DFT results

PBEsol gives Cu₂Hg₄Al₂Te₃Se₅ (Pm) a mixing enthalpy with respect to Pmn21 CuHg₂AlTe₄ and Pmn21 CuHg₂AlSe₄ of 20.09 meV atom⁻¹.